When the gas-phase reaction CpH → Cp + H is calculated with PBE0-D3(BJ), the ΔH_r(T = 298 K) is 330.7 kJ/mol and the entropy of reaction at 298 K and 1 bar is 127 J/(mol K).

When CH₂CC* on W(110) is calculated with optB88-vdW//rev-vdW-DF2 (remark: the same calculation in rev-vdW-DF2 missed its lab check), the formation energy with CH₄(g) and H₂(g) as reference states is 2.09 eV.

When monoclinic (P21/c) Hf0.5Zr0.5O2 with La on 6.25% of the cation sites, Al on 6.25% of the cation sites and compensating vacancies on 3.12% of the O sites (stress-free, one quasi-random Hf14Zr14La2Al2O62 cell) is calculated with DFT-HSE06 (remark: not checked against measurements), the mean electronic dielectric constant is 4.27.

We ran DD-PBE0 on HSE06 geometries on Ti_Si in sinoite (disilicon dinitride oxide) (Q = -2, S = 1, ~C1) (remark: this charge is never the stable one; the ground state is unsure) and found that its sum of N atomic spin populations is 0.19 electrons, its sum of O atomic spin populations is 0.05 electrons, its sum of Si atomic spin populations is 0.10 electrons and its sum of Ti atomic spin populations is 1.66 electrons.

We ran r²SCAN+rVV10 on an Al atom (in CH3Al; bonded to C, and to 3 O of the surface) of the adsorbed product of the step O-H* + O-AlMe2* → (O)2AlMe* + CH4 (earlier: AlMe3 monomer binds at O-H and loses Me as CH4) on a-InGaZnO₄ functionalized with OH at 6.9 groups/nm² (surface coverage 0.86 nm⁻²) (remark: one small patch, and a learned potential made the glass; the surface is metastable, as it has a lower form; the product may have lower forms) and found that its bond distance R(Al–C) is 1.94 Å, its length of the shortest bond from aluminum to surface oxygen is 1.80 Å, its maximum bond length r_max(Al–O_surf) is 1.83 Å and its vertical distance above the highest heavy atom of the adsorbate-free surface is -0.7 Å.

When polar Pca2₁ Hf₀.₅Zr₀.₅O₂ containing Ca on 3.12% of cation sites together with compensating O-site vacancies on 1.56% of O sites ((111) film, -2% biaxial strain, Zr₁₆Hf₁₅CaO₆₃ SQS cell, homogeneous polarization switching via Pbcm with O crossing the cation planes) is calculated with r²SCAN+rVV10 (remark: not checked against measurements), the energy barrier for polarization reversal is 135.9 meV per formula unit, the energy of the switched state relative to the initial state, with the dopant sites unchanged is 1.6 meV per formula unit, the ½ΔP on switching, c-axis component is 64.5 μC cm⁻² and the OOP spontaneous polarization is 38.5 μC cm⁻².

When the bound H–vacancy pair, with the vacancy on the N site, in tantalum nitride in P6̄2m (H coordination: 5 Ta + 2 N) is calculated with DFT-r2SCAN (remark: not checked against measurements), the vacancy trapping energy of interstitial hydrogen neglecting zero-point energy (positive when trapping is favorable) is 0.73 eV and the vacancy trapping energy of interstitial hydrogen with zero-point correction (positive when trapping is favorable) is 0.79 eV.

We ran ωB97M-V//r²SCAN+rVV10 on HfCp(NMe2)3 adsorbed on bare α-quartz SiO2(0001), closed by siloxane bridges (adsorbed as the whole molecule, 0.70 per square nanometre) (remark: not checked against measurements) and found that its ΔE_ads (negative means binding) is -0.75 eV.

We ran transition-state theory on optB88-vdW//r²SCAN+rVV10 on RuO4 adsorbed on hydroxylated m-ZrO₂(1̄11) with 4.5 bridging OH/nm² (1.33 nm² periodic slab, gas held at 10 Pa) (remark: not checked against measurements; includes a rearrangement of the surface) and found that its log10(equilibrium coverage) of the molecularly adsorbed species at 250 °C, as a fraction of sites and with reactions neglected is -2.2.

When the F adatom layer on the Si/Ti-terminated TiSi₂(131) slab (Strukturbericht C54, bulk lattice parameters a < b < c) (lateral cell area: 1.11 nm²) is calculated with harmonic free energies on optB88-vdW//rev-vdW-DF2 (remark: not checked against measurements; rough, and ignores reactions; a lower bound, as no denser layer was counted), the equilibrium coverage at 200 °C and 10 Pa F₂ is 18.1 per nm², the equilibrium coverage at 300 °C and 10 Pa F₂ is 18.1 per nm² and the equilibrium coverage at 400 °C and 10 Pa F₂ is 18.1 per nm².

We ran RPBE//rev-vdW-DF2 on Ti(N(CH₃)₂)2Cl₂* + Al(CH₃)₂* → Ti(N(CH₃)₂)2Cl* + Al(CH₃)₂Cl* on the Al-terminated γ-TiAl(110) surface (remark: this method puts whole depositions too far uphill) and found that its ΔE_rxn (species adsorbed separately) is -0.34 eV.

We ran rev-vdW-DF2 on the reaction BH2OC(CH3)(CHC(CH3)(O))* → acac* + BH2* on Mo(111) (acac: acetylacetonate) (remark: this method missed its lab check) and found that its activation energy from the adsorbed reactant is 0.25 eV and its saddle-point energy with respect to the gaseous reactant is -2.76 eV.

We ran PBEsol on r²SCAN geometries on interstitial Li at the I2 stacking fault on (0001) in AlN in P63mc (charge +1) (remark: not checked against measurements) and found that its minimum segregation energy over sites in the planar fault, for the side of the polar fault on which the defect has the lower energy, negative if bound to the fault is -0.189 eV.

When gaseous GeF4(NMe3) (name: tetrafluoro(trimethylamine)germanium) is calculated with ωB97M-V//ωB97X-D3(BJ), the N 2p character of the vertically ionized orbital is 48 %, the H 1s character of the vertically ionized orbital is 18 %, the F 2p character of the vertically ionized orbital is 17 %, the C 2p character of the vertically ionized orbital is 11 % and the hole-orbital RMS radius (vertical ionisation) is 1.8 Å.

We ran LAK on r²SCAN geometries on Ga-site-doped GaAs (F-43m) with 8.1×10²⁰ Si atoms per cm³ (3.7% of that sublattice) (periodically repeated neutral dopants, lattice constants fixed at the undoped r2SCAN values, no SOC) (remark: not checked against measurements; the sampled k-points may miss some valleys) and found that its ε_F − ε_c for the undoped host with a jellium background at matched electron concentration is 0.617 eV.

We ran PBEsol ΔSCF on r²SCAN+rVV10 geometries on an N atom (in C6H18HfN3; bonded to 2 C and Hf, and to Rh of the surface; one of 2 alike) of the adsorbed product of the step Hf(NMe2)4 → Hf(NMe2)3* + NMe2* on bare Rh(111) (coverage 1.01 per nm²) (remark: its lab check passed, but had no case like this; the product may have lower forms) and found that its N 1s core-electron binding energy (CEBE) from E_F on a scale anchored to one measured line is 398.63 eV.